1. tetragonal hafnium oxide (001) covered by aluminum phosphide (100): r2SCAN+rVV10 work of separation 1.06 J/m², shortest distance across 1.78 Å, interface dipole 0.838 eV
2. copper indium diselenide (101) covered by sodium antimonide (101̄1): r2SCAN+rVV10 work of separation 0.857 J/m², shortest distance across 2.64 Å, interface dipole -2.52 eV
3. P4/nmm AgLaOS(102) on P4mm BaTiO3(100): r2SCAN+rVV10 work of separation 1.54 J/m², shortest distance across 1.92 Å, interface dipole -0.672 eV
4. Ta₄AlC₃(0001) covered by trititanium aluminide (0001): r2SCAN+rVV10 work of separation 4.71 J/m², shortest distance across 2.70 Å, contact potential -0.534 eV
5. cubic zirconia(111) covered by vanadium aluminum carbide (0001), lattice match 2: r2SCAN+rVV10 (remark: this method failed a lab check: work of separation) work of separation 2.77 J/m²
6. lanthanum oxyfluoride (001) covered by tetragonal hafnium oxide (001): r2SCAN+rVV10 work of separation 1.78 J/m², shortest distance across 2.12 Å, interface dipole 0.437 eV
7. BST50(100) [perovskite (110)] covered by copper aluminum disulfide (101): r2SCAN+rVV10 work of separation 1.46 J/m², shortest distance across 1.76 Å, interface dipole 1.76 eV
8. Ba₃As₂O₈(011̄2) covered by niobium(110): r2SCAN+rVV10 (remark: this method failed a lab check: work of separation) work of separation 1.07 J/m²
9. magnesium carbonate (101̄4) covered by rhombohedral gallium oxide (101̄1): r2SCAN+rVV10 work of separation 0.826 J/m², shortest distance across 1.85 Å, interface dipole 0.718 eV
10. interface between nickel(001) and lanthanum oxyorthosilicate (1̄01): r2SCAN+rVV10 (remark: this method failed a lab check: a work of adhesion's change between two substrates) work of separation 1.45 J/m², work of adhesion (at most twice the metal's surface energy) 1.45 J/m², contact angle 120 degrees
11. hafnium ditelluride (0001) covered by TaIr₃(111): r2SCAN+rVV10 work of separation 1.09 J/m², shortest distance across 2.67 Å, contact potential 0.677 eV
12. bismuth sulfide (100) covered by RbLaO₂(101̄4): r2SCAN+rVV10 work of separation 0.480 J/m², shortest distance across 2.17 Å, interface dipole -1.85 eV
13. hexagonal molybdenum disulfide (0001) covered by hafnium nitride (100), lattice match 2: r2SCAN+rVV10 (remark: this method failed a lab check: work of separation) work of separation 1.20 J/m²
14. AgLaOS(001) covered by niobium digermanide (101̄0), lattice match 2: r2SCAN+rVV10 (remark: this method failed a lab check: work of separation) work of separation 1.94 J/m²
15. strontium metatantalate (001) covered by Nb₃Te(110): r2SCAN+rVV10 (remark: this method failed a lab check: work of separation) work of separation 1.99 J/m²
16. Pnma SrCaSn(100) on I4/mmm Ba2ZrS4(001): r2SCAN+rVV10 work of separation 0.936 J/m², shortest distance across 2.71 Å, interface dipole -0.447 eV
17. trigonal lanthanum oxide (0001) covered by neodymium oxide (0001), lattice match 2: r2SCAN+rVV10 work of separation 2.22 J/m², shortest distance across 2.38 Å, interface dipole 0.124 eV
18. thorium oxyselenide (001) covered by aluminum(100): r2SCAN+rVV10 (remark: this method failed a lab check: work of separation) work of separation 0.598 J/m²
19. Co₂FeGa(100) covered by sodium(100), lattice match 2: r2SCAN+rVV10 work of separation 1.07 J/m², shortest distance across 2.89 Å, contact potential -1.59 eV
20. tin disulfide (0001) covered by Ta₄AlC₃(0001): r2SCAN+rVV10 (remark: this method failed a lab check: work of separation) work of separation 3.20 J/m²
21. indium arsenide (110) covered by strontium metaniobate (010): r2SCAN+rVV10 work of separation 0.402 J/m², shortest distance across 2.23 Å, interface dipole -0.399 eV
22. P-4m2 AlInAs2(100) [zincblende (110)] on F-43m GaAs(110): r2SCAN+rVV10 work of separation 1.78 J/m², shortest distance across 2.43 Å, interface dipole 0.0137 eV
23. F-43m CdSe(110) on P-3m1 TiS2(0001): r2SCAN+rVV10 work of separation 0.235 J/m², shortest distance across 3.16 Å, interface dipole -0.199 eV
24. MnPd(110) covered by diplatinum silicide (101): r2SCAN+rVV10 work of separation 2.93 J/m², shortest distance across 2.49 Å, contact potential 0.930 eV